Compound, System, Method, Remark, Result
amorphous phase of Al2O3, one triplet O2 molecule, transition-state theory on PBE0-D3(BJ) on r2SCAN+rVV10 geometries, "not checked against measurements; a learned potential made the glass; the search can miss sites where the gas takes an electron or reacts; for the intact gas, which may also react with the glass; uncertain by an order of magnitude or more; a real film may be far more permeable; in some cells the gas reacts beyond the saddle, or the gas is partly an ion, which semilocal DFT favours, or some of the gas's spin passes to the glass, or a lower path may be missing, or what the saddle joins is unconfirmed, or the barrier is only a lower bound for its path, or the top is approximate, as no saddle converged, or the gas only turns or shifts at the saddle", "log10 permeability in mol/(m s Pa) at 25 °C (dilute-gas limit, median of 5 cells) -100.1; log10 permeability in mol/(m s Pa) at 200 °C (dilute-gas limit, median of 5 cells) -69.0; log10 permeability in mol/(m s Pa) at 400 °C (dilute-gas limit, median of 5 cells) -53.2"
amorphous phase of GeSe2, one CO2 molecule, transition-state theory on PBE0-D3(BJ) on r2SCAN+rVV10 geometries, "not checked against measurements; a learned potential made the glass; uncertain by an order of magnitude or more; a real film may be far more permeable; in some cells counted from a lower form of the glass, or the top is approximate, as no saddle converged", "log10 permeability in mol/(m s Pa) at 200 °C (dilute-gas limit, median of 5 cells) -19.7; log10 permeability in mol/(m s Pa) at 400 °C (dilute-gas limit, median of 5 cells) -18.3"
amorphous phase of La2Si2O7, "one H2O molecule, at one cell's bottleneck, in a ring of 3 La, 1 Si and 4 O atoms, centred 1.66 Å from the nearest atom of the undisturbed glass, closest contact H to O 1.40 Å", transition-state theory on r2SCAN+rVV10, "not checked against measurements; a learned potential made the glass; bonds of the glass change; for the intact gas, which may also react with the glass; uncertain by an order of magnitude or more; a real film may be far more permeable", "log_10 of the 200 °C dilute-gas permeability through that cell, expressed in mol s⁻¹ m⁻¹ Pa⁻¹ -24.7; log_10 of the 400 °C dilute-gas permeability through that cell, expressed in mol s⁻¹ m⁻¹ Pa⁻¹ -22.3; log_10 of the 900 °C dilute-gas permeability through that cell, expressed in mol s⁻¹ m⁻¹ Pa⁻¹ -19.7"
amorphous phase of As2Se3, "one CO2 molecule, at the migration bottleneck of one glass model, centred 1.16 Å from the nearest atom before gas insertion, tightest contact 2.84 Å from guest O to host As", transition-state theory on r2SCAN+rVV10, not checked against measurements; a learned potential made the glass; uncertain by an order of magnitude or more; a real film may be far more permeable, "log_10 of the 25 °C dilute-gas permeability through that cell, expressed in mol s⁻¹ m⁻¹ Pa⁻¹ -31.3; log_10 of the 200 °C dilute-gas permeability through that cell, expressed in mol s⁻¹ m⁻¹ Pa⁻¹ -25.5; log_10 of the 400 °C dilute-gas permeability through that cell, expressed in mol s⁻¹ m⁻¹ Pa⁻¹ -22.4"
amorphous phase of TiSi2O6, one CO2 molecule, transition-state theory on rev-vdW-DF2 on r2SCAN+rVV10 geometries, "not checked against measurements; a learned potential made the glass; for the intact gas, which may also react with the glass; uncertain by an order of magnitude or more; a real film may be far more permeable; in some cells counted from a lower form of the glass", "log10 permeability in mol/(m s Pa) at 200 °C (dilute-gas limit, median of 5 cells) -28.5; log10 permeability in mol/(m s Pa) at 400 °C (dilute-gas limit, median of 5 cells) -24.8; log10 permeability in mol/(m s Pa) at 900 °C (dilute-gas limit, median of 5 cells) -20.9"
Si52N56H16 model of Si-rich a-SiN:H with 13% hydrogen content, "one N2 molecule, bottleneck of one cell, d(center–nearest atom) = 1.81 Å in the unperturbed host, guest–host d_min = 2.21 Å for N···N", transition-state theory on r2SCAN+rVV10, "not checked against measurements; the glass is a bond-switching model; for the intact gas, which may also react with the glass; the gas reacts beyond the saddle; the gas is partly an ion, which semilocal DFT favours; uncertain by an order of magnitude or more; a real film may be far more permeable", "log_10 of the 25 °C dilute-gas permeability through that cell, expressed in mol s⁻¹ m⁻¹ Pa⁻¹ -88.9; log_10 of the 200 °C dilute-gas permeability through that cell, expressed in mol s⁻¹ m⁻¹ Pa⁻¹ -61.8; log_10 of the 400 °C dilute-gas permeability through that cell, expressed in mol s⁻¹ m⁻¹ Pa⁻¹ -48.1"
amorphous phase of Ta3N5, one Ar atom, transition-state theory on PBE0-D3(BJ) on r2SCAN+rVV10 geometries, "not checked against measurements; a learned potential made the glass; uncertain by an order of magnitude or more; a real film may be far more permeable; in some cells a lower path may be missing, or what the saddle joins is unconfirmed, or the barrier is only a lower bound for its path", "log10 permeability in mol/(m s Pa) at 25 °C (dilute-gas limit, median of 5 cells) -108.1; log10 permeability in mol/(m s Pa) at 200 °C (dilute-gas limit, median of 5 cells) -73.5; log10 permeability in mol/(m s Pa) at 400 °C (dilute-gas limit, median of 5 cells) -55.9"